Compound	Symmetry	Method	E_surf [J m-2]
(100) orthorhombic Au1 La1 O3 surface	Pbcm, No. 57	DFT-r2SCAN	0.82